At the r²SCAN level, half-Heusler DyPtBi (-0.5% equibiaxial strain in (001)) (remark: doubtful: the cells may be in different spin or electronic states, so their differences needn't come from the stated change) shows a DOS near E_F (about ±0.2 eV) of 1.746 states/eV per atom, a mean Fermi speed of 0.891 10⁵ m/s, a spin polarization near E_F of -88.17 % and a maximum site-projected spin moment of 4.769 μB.